DFT results

| formula | space group | system | functional | remark | electron band mass [m_0] |
|---|---|---|---|---|---|
| YBaLiICl<sub>5</sub> | P1 | on the lattice of LiBaBiICl5 | r2SCAN | doubtful | 2.01 |